Computed values

## ZnBeGe2N4 (space group Pc)
r2SCAN+rVV10 results
modulus of rigidity (G): 126 GPa
elastic modulus (E): 311 GPa

## Sr3Mg8Mn(PO4)8 (space group P-3, No. 147)
PBE0 results
volume: 13.5 Å^3/atom

## VBr3 (space group P-1, No. 2)
r2SCAN+U+rVV10 results
modulus of rigidity (G): 12 GPa
elastic modulus (E): 29 GPa

## Zr5Sn5O14 (space group P1, No. 1)
r2SCAN+U+rVV10 results
computed band gap: 1.43 eV

## CdIn4As4S(11-23) (space group R3m, No. 160)
r2SCAN+rVV10 results
surface formation energy: 0.79 J m-2

## 4M-YSeF
hybrid DFT (HSE06) results
computed min. direct gap: 3.03 eV

## Ba3SiO5 (space group I4/mcm)
DFT (r2SCAN) results
heat of formation: -3.16 eV/atom

## CuHg2BSe4 (space group I-4, No. 82)
r2SCAN+rVV10 results
modulus of rigidity (G): 24 GPa
elastic modulus (E): 65 GPa

## Hf2CdN (space group Cmcm, No. 63)
DFT (r2SCAN) results
volume: 16.4 Å^3/atom

## fcc Pb
DFT (r2SCAN) results
theoretical density: 11.03 g/cm3
energy above the convex hull of competing phases: -1 meV per atom
cohesive energy Ec: 2.82 eV/atom
N(EF): 0.49 per eV per atom
experiment: density 11350 kg/m³, or 11.35 g/cm³ (293 K), cohesive energy 195.1 kJ/mol, or 2.022 eV per atom (298 K, atomization enthalpy of standard state)

## ZrNbTe4 (space group C2/m, No. 12)
DFT (r2SCAN) results
theoretical density: 6.35 g/cm3
energy above the convex hull of competing phases: 50 meV per atom
cohesive energy Ec: 4.29 eV/atom
N(EF): 0.49 per eV per atom

## SrPrCuSe3 (space group Pnma, No. 62)
hybrid DFT (HSE06) results
remark: 4f levels left out
computed min. direct gap: 1.79 eV
computed E_gap with SO coupling: 1.73 eV

## DyMg2In3 (space group Cmmm), interstitial H
DFT (r2SCAN) results
remark: 4f moments left out
binding energy of a single interstitial H atom: -0.15 eV
relaxation volume of one H interstitial: 3.0 Å³
difference in total cell magnetic moment (with minus without one interstitial H atom): 0.00 Bohr magnetons

## CaIn2Se4 (space group Cccm, No. 66)
r2SCAN+rVV10 results
modulus of rigidity (G): 19 GPa
elastic modulus (E): 48 GPa

## LaFeAl4 (space group Pmma, No. 51)
DFT (r2SCAN) results
maximum local magnetic moment: 1.60 Bohr magnetons
magnetisation μ0M: 0.00 T
absolute DOS spin polarization at EF: 0.00 %
ferromagnetic stabilization energy relative to the lowest competing magnetic order: -65 meV per magnetic atom

## α-PdBi2 (space group C2/m)
DFT (PBEsol) results
incompressibility: 67 GPa

## SrRh3Sb2 (space group C2/m, No. 12)
DFT (r2SCAN) results
incompressibility: 120 GPa

## orthorhombic PbBi2Nb2O9
DFT (r2SCAN) results
modulus of rigidity (G): 42 GPa
elastic modulus (E): 104 GPa

## ordered Cd0.5Zn0.5Te0.25Se0.75 (space group C2, No. 5), Ag_Cd defect
the study of a defect (r2SCAN+rVV10, against HSE06's band edges, with one trapped carrier's self-interaction removed) results
E_form (mid-gap Fermi level, growth conditions favoring the defect): 0.54 eV
defect formation energy at mid-gap on the lowest-energy site under the most favorable growth conditions: 0.54 eV

## SrTe2 (space group Pa-3)
r2SCAN+rVV10 results
incompressibility: 29 GPa

## SrPbLa8Si6O26 (space group P3, No. 143)
an optimally tuned hybrid with spin-orbit coupling results
computed band gap: 6.24 eV

## FeAl5 (space group I4/mcm, No. 140), neutral V_Fe defect
DFT (r2SCAN) results
change in net magnetic moment per vacancy: 2.13 Bohr magnetons

## Cd8Sn8Sb4As12Br (space group P2), no spin
r2SCAN+rVV10 results
volume: 29.5 Å^3/atom

## AgCd2InS4 (space group Pmn21, No. 31)
DD-r2SCANH with spin-orbit coupling results
computed band gap: 2.30 eV